Calculated properties

| crystal | system | functional | remark | result |
|---|---|---|---|---|
| bare W(100) | one impact of a neutral 25 eV He atom, incident along the normal, on a line that passes 1.29 Å from W at the top and 1.64 Å from W at the top, slab at 0 K, depths below the host's highest atom, negative above it | r²SCAN molecular dynamics | one trajectory, not a mean | nearest-neighbor distance of the projectile at t = 12.5 fs 1.35 Å; nearest-neighbor distance of the projectile at t = 15.2 fs 1.22 Å; nearest-neighbor distance of the projectile at t = 27.4 fs 1.40 Å; nearest-neighbor distance of the projectile at t = 37.4 fs 1.10 Å; nearest-neighbor distance of the projectile at t = 38.9 fs 1.32 Å; nearest-neighbor distance of the projectile at t = 50 fs 1.21 Å |
| graphite(0001) | one impact of a neutral 14 eV Ar atom, incident at 45° from the normal, on a line that passes 1.47 Å from C at the top and 0.92 Å from C at the top, slab at 0 K, depths below the host's highest atom, negative above it | r²SCAN molecular dynamics | one trajectory, not a mean | nearest-neighbor distance of the projectile at t = 58.3 fs 2.47 Å; nearest-neighbor distance of the projectile at t = 70.5 fs 2.88 Å; nearest-neighbor distance of the projectile at t = 82.5 fs 3.17 Å; nearest-neighbor distance of the projectile at t = 94.5 fs 3.42 Å; nearest-neighbor distance of the projectile at t = 106.4 fs 3.68 Å |
| bare Cu(111) | one impact of a neutral 75 eV Ar atom, incident along the normal, aimed at a point 0.1 Å from the highest Cu atom, on a line that passes 0.10 Å from Cu at the top and 1.36 Å from Cu 2.1 Å below the top, slab at 0 K, depths below the host's highest atom, negative above it | r²SCAN molecular dynamics | the pseudopotentials make the closest collision's repulsion too high; one trajectory, not a mean | nearest-neighbor distance of the projectile at t = 0.7 fs 3.97 Å; nearest-neighbor distance of the projectile at t = 4.1 fs 3.32 Å; nearest-neighbor distance of the projectile at t = 7.5 fs 2.67 Å; nearest-neighbor distance of the projectile at t = 10.9 fs 2.03 Å; nearest-neighbor distance of the projectile at t = 14.5 fs 1.40 Å; nearest-neighbor distance of the projectile at t = 17 fs 1.14 Å |
| F-terminated Si(100)-(2×1) (one F per dimer atom) | one impact of a neutral 15 eV Ar atom, incident along the normal, aimed at a point 0.1 Å from the highest atom, which is F, on a line that passes 0.11 Å from F 1.5 Å above the top and 0.60 Å from Si at the top, slab at 0 K, depths below the host's highest atom, negative above it | r²SCAN molecular dynamics | one trajectory, not a mean | nearest-neighbor distance of the projectile at t = 1.3 fs 3.24 Å; nearest-neighbor distance of the projectile at t = 8.9 fs 2.59 Å; nearest-neighbor distance of the projectile at t = 16.7 fs 1.98 Å; nearest-neighbor distance of the projectile at t = 23.9 fs 1.66 Å; nearest-neighbor distance of the projectile at t = 28.5 fs 1.72 Å; nearest-neighbor distance of the projectile at t = 70 fs 3.58 Å |
| a-SiO2 surface at a free OH coverage of 1.4 per nm² | one impact of a neutral 50 eV Ar atom, incident at 30° from the normal, on a line that passes 1.84 Å from O 1.0 Å below the top and 1.53 Å from O 2.8 Å below the top, slab at 0 K, depths below the host's highest atom, negative above it | r²SCAN molecular dynamics | one trajectory, not a mean; a learned potential made the glass | nearest-neighbor distance of the projectile at t = 0.8 fs 3.32 Å; nearest-neighbor distance of the projectile at t = 5 fs 2.80 Å; nearest-neighbor distance of the projectile at t = 9.2 fs 2.36 Å; nearest-neighbor distance of the projectile at t = 13.4 fs 2.06 Å; nearest-neighbor distance of the projectile at t = 17.7 fs 2.01 Å; nearest-neighbor distance of the projectile at t = 22.1 fs 2.24 Å |
| pristine Pt(111) | one impact of a neutral 14.3 eV Xe atom, incident angle 45° (0° = normal), undeflected path 1.37 Å from one Pt and 0.74 Å from a second, both in the top layer, sample at 0 K, depths referenced to the topmost host atom, negative outward | r²SCAN molecular dynamics | one trajectory, not a mean | nearest-neighbor distance of the projectile at t = 83.8 fs 2.02 Å; nearest-neighbor distance of the projectile at t = 91.5 fs 2.10 Å; nearest-neighbor distance of the projectile at t = 147.8 fs 2.58 Å; nearest-neighbor distance of the projectile at t = 202.4 fs 3.47 Å; nearest-neighbor distance of the projectile at t = 238.6 fs 3.96 Å; nearest-neighbor distance of the projectile at t = 293 fs 4.72 Å |
| adsorbate-free monoclinic HfO2(-111) | one impact of a neutral 15 eV Ar atom, incident along the normal, aimed at a point 0.1 Å from the highest Hf atom, on a line that passes 1.69 Å from O at the top and 0.10 Å from Hf 0.9 Å below the top, slab at 0 K, depths below the host's highest atom, negative above it | r²SCAN molecular dynamics | one trajectory, not a mean | nearest-neighbor distance of the projectile at t = 51.3 fs 2.48 Å; nearest-neighbor distance of the projectile at t = 62.6 fs 2.93 Å; nearest-neighbor distance of the projectile at t = 73.5 fs 3.55 Å |
| monolayer MoS2 | one impact of a neutral 15 eV Ar atom, incident along the normal, aimed at a point 0.1 Å from the highest atom, which is S, on a line that passes 0.10 Å from S at the top and 1.73 Å from Mo 1.6 Å below the top, slab at 0 K, depths below the host's highest atom, negative above it | r²SCAN molecular dynamics | one trajectory, not a mean | nearest-neighbor distance of the projectile at t = 1.3 fs 3.74 Å; nearest-neighbor distance of the projectile at t = 8.9 fs 3.09 Å; nearest-neighbor distance of the projectile at t = 16.7 fs 2.46 Å; nearest-neighbor distance of the projectile at t = 25.1 fs 1.91 Å; nearest-neighbor distance of the projectile at t = 29.4 fs 1.80 Å; nearest-neighbor distance of the projectile at t = 56.8 fs 2.61 Å |